formula & space group & system & functional & remark & result \\
\hline
Y$_{4}$Co$_{3}$Zn & Pmm2 & (010)-plane biaxial strain: +1%, cell clamped out of plane & DFT-r2SCAN & doubtful: it relaxed to a cell whose proportions differ from the given one's by over 8% & average DOS within approximately ±0.2 eV of the Fermi level 0.697 states/eV per atom; spin polarization near the Fermi level -25.38 %; largest single-site spin moment (m$_{max}$) 1.617 μ_B; strain-induced change in total energy 1.818 meV/atom; average in-plane stress (tensile positive) 1.264 GPa \\
FeTi$_{2}$Si$_{2}$ & P4/mbm & (100) plane strained biaxially by +1% & DFT-r2SCAN & - & average DOS within approximately ±0.2 eV of the Fermi level 0.430 states/eV per atom; spin polarization near the Fermi level -18.94 %; largest single-site spin moment (m$_{max}$) 2.291 μ_B \\